Computed values

HSE06 predicts that Cd3Te4Zn (space group No. 221) has a Poisson's ratio (Hill average) of 0.325, a longitudinal speed of sound in a polycrystal of 3.437 km/s, a transverse speed of sound in a polycrystal of 1.750 km/s and an elastic Debye temperature of 194.4 K.
HSE06 gives FeV3 (space group No. 223) a Poisson's ratio (Hill average) of 0.356, a longitudinal speed of sound in a polycrystal of 7.037 km/s, a transverse speed of sound in a polycrystal of 3.324 km/s and an elastic Debye temperature of 486.1 K.
PBEsol gives O6Sr2TaZr (space group No. 225) (on the lattice of Ba2ZrTaO6) a Poisson's ratio (Hill average) of 0.288, a longitudinal speed of sound in a polycrystal of 6.249 km/s, a transverse speed of sound in a polycrystal of 3.409 km/s and an elastic Debye temperature of 469.3 K.
PBEsol predicts that InRu4Ti (space group No. 216) has a Poisson's ratio (Hill average) of 0.381, a longitudinal speed of sound in a polycrystal of 5.508 km/s, a transverse speed of sound in a polycrystal of 2.415 km/s and an elastic Debye temperature of 326.6 K.
HSE06 predicts that BaKP (space group No. 216) has a Poisson's ratio (Hill average) of 0.287, a longitudinal speed of sound in a polycrystal of 3.742 km/s, a transverse speed of sound in a polycrystal of 2.046 km/s and an elastic Debye temperature of 203.8 K.
r2SCAN predicts that CLu3Pb (space group No. 221) (on the lattice of Lu3SnC) has a Poisson's ratio (Hill average) of 0.206, a longitudinal speed of sound in a polycrystal of 4.117 km/s, a transverse speed of sound in a polycrystal of 2.506 km/s and an elastic Debye temperature of 297.4 K.
HSE06 gives Br2F4Pb3 (space group No. 164) (remark: doubtful: two programs disagree under PBEsol) a Poisson's ratio (Hill average) of 0.285.
PBEsol predicts that Cs3FH2 (space group No. 71) has a Poisson's ratio (Hill average) of 0.245, a longitudinal speed of sound in a polycrystal of 2.523 km/s, a transverse speed of sound in a polycrystal of 1.467 km/s and an elastic Debye temperature of 157.9 K.